{"compound": "In2SnBi2", "space_group": "C2/m", "system": "(31-1) surface, ending in In2SnBi2 over In2SnBi2", "method": "r2SCAN+rVV10", "out-of-plane displacement of outer indium atoms (positive away from the slab centre) [Å]": -0.04, "out-of-plane displacement of outer tin atoms (positive away from the slab centre) [Å]": -0.18}
{"compound": "Sr2ZnO3", "space_group": "Pnma", "system": "(100) surface, ending in Sr over O", "method": "r²SCAN", "out-of-plane displacement of outer strontium atoms (positive away from the slab centre) [Å]": -0.26}
{"compound": "BaRhN", "space_group": "P4₂/mmc", "system": "(001) face, outermost layer half a plane of Ba, subsurface RhN", "method": "r²SCAN", "out-of-plane displacement of outer barium atoms (positive away from the slab centre) [Å]": -0.35}
{"compound": "tungsten semicarbide", "space_group": "Pbcn", "system": "(111) face, outermost layer W, subsurface W, W and 2 C", "method": "r²SCAN", "out-of-plane displacement of outer tungsten atoms (positive away from the slab centre) [Å]": -0.28}
{"compound": "RuGa2", "space_group": "Fddd", "system": "(111) surface, ending in Ga over Ga and Ru", "method": "r²SCAN", "out-of-plane displacement of outer gallium atoms (positive away from the slab centre) [Å]": -0.19}
{"compound": "Ca₂Fe₇O₁₁", "space_group": "C2/m", "system": "(001) face, outermost layer half a plane of O, subsurface Fe and O", "method": "r²SCAN", "out-of-plane displacement of outer oxygen atoms (positive away from the slab centre) [Å]": -0.24}
{"compound": "Ba2Cu2Cd2S5", "space_group": "C2/m", "system": "(100) surface, ending in Ba over S", "method": "r²SCAN", "out-of-plane displacement of outer barium atoms (positive away from the slab centre) [Å]": -0.35}
{"compound": "SbSe₂", "space_group": "C2/m", "system": "(201̄) face, outermost layer Se, subsurface Se and Sb", "method": "r2SCAN+rVV10", "out-of-plane displacement of outer selenium atoms (positive away from the slab centre) [Å]": 0.01}
{"compound": "LaNi2Al5", "space_group": "Immm", "system": "(103) surface, ending in Ni over LaAl5", "method": "r²SCAN", "out-of-plane displacement of outer nickel atoms (positive away from the slab centre) [Å]": -0.45}
{"compound": "β-V₄As₃", "system": "(201̄) face, outermost layer half a plane of V, subsurface VAs", "method": "r²SCAN", "out-of-plane displacement of outer vanadium atoms (positive away from the slab centre) [Å]": -0.34}
{"compound": "LaCo₅P₃", "space_group": "Cmcm", "system": "(100) face, outermost layer LaCo₅P₃, subsurface LaCo₅P₃", "method": "r²SCAN", "out-of-plane displacement of outer phosphorus atoms (positive away from the slab centre) [Å]": 0.03, "out-of-plane displacement of outer lanthanum atoms (positive away from the slab centre) [Å]": 0.03}
{"compound": "CoPtTe4", "space_group": "P2/m", "system": "(100) surface, ending in 2 Te over CoPt", "method": "r2SCAN+rVV10", "out-of-plane displacement of outer tellurium atoms (positive away from the slab centre) [Å]": 0.03}